Formula & Space group & System & Theory & Remark & γ_surf [J m-2] \\
\hline
Ba18AgN6F17 & P1 & (10-1) surface & DFT (r2SCAN) & may be polar & 0.27 \\
Al2 Cd1 P4 Si1 & Pmn2_1 & (210) slab & r2SCAN+rVV10 & - & 0.96 \\
Ba1 N2 Ti1 & P4/nmm & (001) slab & DFT-PBEsol & - & 0.41 \\
Fe8 Ga1 & I4/mmm & (110) slab & DFT (r2SCAN) & - & 2.16 \\
Ni1 Sn1 & C2/m & (31-1) slab, ISPIN = 1 & DFT (r2SCAN) & - & 1.15 \\
Ag1 Al3 Ba1 & I4mm & (103) slab & DFT (r2SCAN) & - & 0.84 \\
MgTaCoZn & F-43m & (311) surface, no spin & DFT (r2SCAN) & perhaps lowered by a distortion & 1.63 \\
Fe1 P1 Ta1 & Pnma & (001) slab, ISPIN = 1 & r2SCAN+rVV10 & - & 3.12 \\